First-principles data

* CoHC5O4 [C2/m]: r2SCAN meta-GGA Bader partial charge averaged over Co sites 1.49 e, Bader partial charge averaged over H sites 0.11 e, Bader partial charge averaged over C sites 0.69 e, Bader partial charge averaged over O sites -1.26 e